Computed values

B3LYP run on sodium aluminum telluride NaAlTe₂ (space group I4/mcm) finished: calculated direct band gap = 2.52 eV, bandgap calculated with spin–orbit coupling (SOC) = 2.44 eV, density = 4.03 g/cm^3, E_compound − E_competing phases = 73 meV atom⁻¹
HSE06 run on ordered Mg₀.₅Hg₀.₅Se (space group I4̄2d) finished: calculated direct band gap = 1.66 eV, bandgap calculated with spin–orbit coupling (SOC) = 1.54 eV
HSE06 run on Sb4O5I2 (space group P21/c) finished: calculated direct band gap = 3.02 eV
r2SCAN run on CaY2Ge4O12 (space group Cmme) finished: calculated direct band gap = 4.10 eV